First-principles data

Na2Sc6S9 (space group P-31m) by r2SCAN meta-GGA -> formation energy -2.08 eV/atom